Computed values

With LC-ωPBE-D3(BJ)/SMD//B3LYP-D4 with no outer waters, we obtain for the aqueous conversion of [La(H2O)9]³⁺ (tricapped trigonal prismatic, singlet) to [La(H2O)10]³⁺ (bicapped square antiprismatic, singlet) (balancing H2O in the liquid state) (remark: not checked against measurements) a standard Gibbs energy change at 25 °C of 33.5 kJ/mol.

Calculations on the aqueous conversion of [Ga(HS)(H2O)5]²⁺ (octahedral, singlet) to [Ga(HS)(H2O)4]²⁺ (trigonal bipyramidal, singlet) (balanced by liquid water; ligand, in any protonation state: sulfide) with LC-ωPBE-D3(BJ)/SMD//B3LYP-D4 with no outer waters (remark: not checked against measurements) yield a standard Gibbs energy change at 25 °C of 15.2 kJ/mol.